Computed values

Rb1 Sb2 Tl1 Zn2 (P-3m1, no. 164) / PET-OMat-S (machine-learned potential) / bulk elastic modulus 23 GPa
FeCoPt (P63/mmc) / PBEsol / bulk elastic modulus 240 GPa
Ba1 F6 Na1 V1 (P312, no. 149) / SevenNet-l3i5 (machine-learned potential) / bulk elastic modulus 45 GPa
Ba4 Cd1 Sn8 Tl1 Zn6 (I-42m, no. 121) / PET-OMat-S (machine-learned potential) / bulk elastic modulus 40 GPa
Co4 Ga3 V1 (I4/mmm, no. 139) / PET-OMat-S (machine-learned potential) / bulk elastic modulus 172 GPa
Ba1 Bi1 Cd1 H1 (P4/nmm, no. 129) / PBEsol / bulk elastic modulus 36 GPa
N6 Ta5 V3 (C2/m, no. 12) / r2SCAN / bulk elastic modulus 315 GPa
Mo1 Ta6 W5 (Immm, no. 71) / r2SCAN / bulk elastic modulus 254 GPa
Ni3AgCu4 (P2/m) / PET-OMat-S (machine-learned potential) / bulk elastic modulus 156 GPa
Ge3 Zr1 (Cmcm, no. 63) / PBEsol / bulk elastic modulus 110 GPa
Cd2 Pb1 Se4 Zn1 (P1, no. 1) / PET-OMat-S (machine-learned potential) / bulk elastic modulus 32 GPa
Hg3 Se2 Te2 Zn1 (Pmm2, no. 25) / r2SCAN / bulk elastic modulus 47 GPa
In4AlP4Sb (Imm2) / SevenNet-l3i5 (machine-learned potential) / bulk elastic modulus 59 GPa
TaAs (Fm-3m) / SOGGA11 / bulk elastic modulus 153 GPa
Al5 Ge4 Rh2 Y6 Zn1 (Amm2, no. 38) / SevenNet-l3i5 (machine-learned potential) / bulk elastic modulus 93 GPa
rutile tungsten(IV) oxide / r2SCAN / bulk elastic modulus 317 GPa
Ag2 Cu2 In1 Sc2 Sn1 (P-4m2, no. 115) / PET-MAD-S 1.6 (machine-learned potential) / bulk elastic modulus 88 GPa
Ti2Fe2Ir2AlGa (P-4m2) / PBEsol / bulk elastic modulus 235 GPa
Ga1 Mn6 Si5 Zr1 (P-6m2, no. 187) / SevenNet-0 (machine-learned potential) / bulk elastic modulus 174 GPa
Ta4Ti3W (P4/mmm) / PET-OMAD-S (machine-learned potential) / bulk elastic modulus 146 GPa
Ga1 Mn1 Nb1 (P6_3/mmc, no. 194) / PBEsol / bulk elastic modulus 153 GPa
Fe1 Pd2 Zr1 (I4/mmm, no. 139) / HSEsol / bulk elastic modulus 166 GPa
Cs1 Ir1 S2 (P6_3/mmc, no. 194) / HISS / bulk elastic modulus 82 GPa
NaLiSn2Cl6 (R3) / r2SCAN / bulk elastic modulus 11 GPa